{"compound": "gas-phase dissociative electron attachment e⁻ + Pt(OH)(dmap) → Pt(OH)⁻ + dmap", "system": "dmap: 1-dimethylamino-2-propoxo", "method": "r²SCAN-D4//ωB97X-D3(BJ)", "remark": "not checked against measurements", "thermochemical threshold Eth(0 K) [eV]": 2.21}
{"compound": "gas-phase ion-pair formation e⁻ + GaCl2(iPr-amd) → GaCl2⁻ + iPr-amd⁺ (rearranged) + e⁻", "system": "iPr-amd: N,N'-diisopropylacetamidinato", "method": "r²SCAN-D4//ωB97X-D3(BJ)", "remark": "not checked against measurements", "thermochemical threshold Eth(0 K) [eV]": 6.81}